First-principles data

According to r2SCAN, B4Mn3Mo3 [Amm2, no. 38] has a volume of 10.3 Å³/atom.
According to r2SCAN, Ge2Ni3Ru [Pmc21, no. 26] has a density of 9.52 g/cm³, a formation energy with respect to competing phases of 16 meV/atom, a cohesive energy per atom of 4.91 eV/atom and an electronic density of states at the Fermi level N(E_F) of 0.39 per eV per atom.
At the r2SCAN level, FeTe2Zr6 [P-62m, no. 189] (remark: the magnetic order is undecided) shows a largest local moment of 1.82 μB, a spontaneous magnetization of 0.08 T and an absolute spin polarisation at the Fermi level of 3 %.
At the the study of adsorption in BEEF-vdW (on RPBE's structures) level, a C3GaTa4(10-10) slab [P63/mmc, no. 194] shows a BEEF-vdW ensemble uncertainty in the H adsorption energy of 0.15 eV.